| Crystal | System | Theory | Remark | ΔEb(Hf 4f7/2) with respect to Hf with 4 N nearest neighbors in gaseous Hf[N(CH3)2]4 [eV] | Initial-state part of the Hf 4f7/2 shift (relative to Hf bonded to 4 N in gaseous Hf(NMe2)4) [eV] | Final-state (screening) part of the Hf 4f7/2 shift (relative to Hf bonded to 4 N in gaseous Hf(NMe2)4) [eV] |
|---|---|---|---|---|---|---|
| hydroxylated monoclinic HfO2(-111), with 2.3 terminal OH and 2.3 bridging OH per nm² | Hf atom (in C6H18HfN3O3; bonded to 3 N and O, and to 2 O of the surface) of the adsorbed product of the step O-Hf(NMe2)3* + O3 → O-Hf(NMe2)2(NMeCH2-OOOH)* (earlier: Hf(NMe2)4 binds at O-H and loses NMe2 as HNMe2), coverage 0.76 per nm² | r2SCAN ΔSCF on r2SCAN+rVV10 geometries | not checked against measurements; the product may have lower forms; less sure for a transition metal in a compound | 0.42 | 1.31 | -0.89 |